Simulation summary

orthorhombic TiV₅W₆ (Immm, #71), (001) surface plane, film thickness 19.5 Å by DFT (PBEsol) → surface energy per unit area 3.15 J/m^2
orthorhombic Rb₂PdSe₂ (Immm, #71), (100) surface plane, film thickness 7.6 Å by DFT (PBEsol) → surface energy per unit area 0.66 J/m^2
ScTi2Fe3 (P4/mmm), (101) surface, 11.2 Å film by r2SCAN meta-GGA (remark: doubtful) → surface energy per unit area 2.00 J/m^2
trigonal SrZn₂F₆ (P3̄1m, #162), (112̄0) surface plane, film thickness 10.6 Å by DFT (PBEsol) → surface energy per unit area 0.53 J/m^2
monoclinic Nb₃Rh₇ (C2/m, #12), (100) surface plane, film thickness 6.9 Å by DFT-LDA (remark: doubtful: it includes the strain energy of another functional's geometry) → surface energy per unit area 2.76 J/m^2
tetragonal Rh₂PdSi₂ (P4/mbm, #127), (100) surface plane, film thickness 13.8 Å by r2SCAN meta-GGA → surface energy per unit area 2.14 J/m^2
Cd5SeTe4 (Imm2), (100) surface, 9.1 Å film by DFT (PBEsol) → surface energy per unit area 0.27 J/m^2
Mg2Zn3SSe4 (R3m), (11-20) surface, 8.0 Å film by DFT (PBEsol) → surface energy per unit area 0.41 J/m^2
Nb2Rh2InSb (I-42d), (110) surface, 6.5 Å film by DFT (PBEsol) → surface energy per unit area 2.09 J/m^2
orthorhombic Mg₃SSe₂ (Immm, #71), (010) surface plane, film thickness 10.7 Å by r2SCAN+D4 → surface energy per unit area 0.52 J/m^2
NiAs-type CoSb (P63/mmc), (11-20) surface, 5.7 Å film by HISS (remark: doubtful: it includes the strain energy of another functional's geometry) → surface energy per unit area 0.07 J/m^2
tetragonal TiNb₂CN₂ (I4/mmm, #139), (110) surface plane, film thickness 8.7 Å by rev-vdW-DF2 (remark: doubtful: it includes the strain energy of another functional's geometry) → surface energy per unit area 1.79 J/m^2
MgAg3ZnGa (P21/m), (100) surface, 14.8 Å film by rMS-RPBEl (remark: doubtful: it includes the strain energy of another functional's geometry) → surface energy per unit area 0.95 J/m^2
rhombohedral BaMgAuZn (R3m, #160), (112̄0) surface plane, film thickness 9.4 Å by PET-OMat-S (machine-learned potential) → surface energy per unit area 0.51 J/m^2
monoclinic Ga₂AlAs₃ (C2, #5), (100) surface plane, film thickness 6.0 Å by HSE06 hybrid DFT → surface energy per unit area 0.80 J/m^2
monoclinic W₂Ga₂Al₇ (C2/m, #12), (010) surface plane, film thickness 4.1 Å by HISS+SOC (remark: doubtful: it includes the strain energy of another functional's geometry) → surface energy per unit area 1.64 J/m^2
CsRbLa2O4 (P-6m2), (11-20) surface, 3.7 Å film by r2SCAN meta-GGA → surface energy per unit area 0.55 J/m^2
BaMgO2 (P4/nmm), (100) surface, 5.9 Å film by r2SCAN meta-GGA → surface energy per unit area 1.06 J/m^2
Ti3Ru (Cmcm), (010) surface, 13.3 Å film by SevenNet-0 (machine-learned potential) → surface energy per unit area 1.69 J/m^2
GaBP2 (P3m1), (11-20) surface, 5.2 Å film by r2SCAN meta-GGA → surface energy per unit area 0.73 J/m^2
Pd3Cu2 (P4/mmm), (110) surface, 7.7 Å film by HSEsol (remark: doubtful: it includes the strain energy of another functional's geometry) → surface energy per unit area 1.73 J/m^2
hexagonal ZrTiSn (P6̄2m, #189), (101̄0) surface plane, film thickness 12.9 Å by r2SCAN+SOC (remark: doubtful: it includes the strain energy of another functional's geometry) → surface energy per unit area 2.00 J/m^2
cubic LiMoOsAl (F4̄3m, #216), (110) surface plane, film thickness 10.6 Å by DFT (PBEsol) → surface energy per unit area 2.52 J/m^2
monoclinic Fe₃Ni₈ (C2/m, #12), (110) surface plane, film thickness 9.5 Å by EAM (force field) → surface energy per unit area 2.12 J/m^2
MoSi2-type Au₂Al (I4/mmm, #139), (101) surface plane, film thickness 12.4 Å by MS0 (remark: doubtful: it includes the strain energy of another functional's geometry) → surface energy per unit area 1.39 J/m^2
cubic NaTl₂AlF₆ (Fm3̄m, #225), (110) surface plane, film thickness 11.7 Å by DFT-LDA (remark: doubtful: it includes the strain energy of another functional's geometry) → surface energy per unit area 0.48 J/m^2
orthorhombic Cs₂Ni₃Te₄ (Fmmm, #69), (110) surface plane, film thickness 5.7 Å by DFT (PBEsol) → surface energy per unit area 0.50 J/m^2
tetragonal Ca₄In₂O (I4₁/amd, #141), (001) surface plane, film thickness 13.7 Å by DFT-LDA (remark: doubtful: it includes the strain energy of another functional's geometry) → surface energy per unit area 0.89 J/m^2
CsRb4Br5 (I4/mmm), (100) surface, 9.8 Å film by PET-OMAD-S (machine-learned potential) → surface energy per unit area 0.18 J/m^2
tetragonal ZnIn₂GeN₄ (I4̄2m, #121), (100) surface plane, film thickness 9.5 Å by r2SCAN+D3(BJ)-ATM (remark: doubtful: it includes the strain energy of another functional's geometry) → surface energy per unit area 2.68 J/m^2
SrCa2Pd2 (P4/mbm), (100) surface, 11.8 Å film by WC (remark: doubtful: it includes the strain energy of another functional's geometry) → surface energy per unit area 0.85 J/m^2
LaCu2Zn4 (I4/mmm), (101) surface, 8.0 Å film by DFT (PBEsol) → surface energy per unit area 1.46 J/m^2